compound; symmetry; method; mean F-band absorption energy E_abs from time-dependent DFT [eV]; TD-DFT energy of the lowest component of the F-centre absorption band [eV]; F-center band splitting (TDDFT) [eV]
Cs6SI4; No. 167; TDDFT on the F centre (PBE0, in an embedded cluster); 1.58; 1.39; 0.44
KLiSe; No. 129; TDDFT on the F centre (PBE0, in an embedded cluster); 2.56; 2.393; 0.24
Sr3CaO4; No. 221; TDDFT on the F centre (PBE0, in an embedded cluster); 3.24; 3.24; 0.00
zincblende beryllium telluride; -; TDDFT on the F centre (PBE0, in an embedded cluster); 2.00; 2.00; 0.00
B3 magnesium monoxide; -; TDDFT on the F centre (PBE0, in an embedded cluster); 4.34; 4.34; 0.00
RbLiS; No. 129; TDDFT on the F centre (PBE0, in an embedded cluster); 2.55; 2.36; 0.28
CaMgS2; No. 166; TDDFT on the F centre (PBE0, in an embedded cluster); 2.80; 2.78; 0.03
K2MgCl4; No. 139; TDDFT on the F centre (PBE0, in an embedded cluster); 2.77; 2.632; 0.21
PbFCl-type strontium fluoride chloride; -; TDDFT on the F centre (PBE0, in an embedded cluster); 2.96; 2.77; 0.58
Ca4SeS3; No. 221; TDDFT on the F centre (PBE0, in an embedded cluster); 2.81; 2.81; 0.00
Sr4CaO5; No. 87; TDDFT on the F centre (PBE0, in an embedded cluster); 3.32; 2.96; 0.54
Rb2MgCl4; No. 139; TDDFT on the F centre (PBE0, in an embedded cluster); 2.67; 2.48; 0.29
rocksalt magnesium monosulfide; No. 225; TDDFT on the F centre (PBE0, in an embedded cluster); 3.24; 3.245; 0.00
Mg5SeS4; No. 139; TDDFT on the F centre (PBE0, in an embedded cluster); 3.17; 3.17; 0.00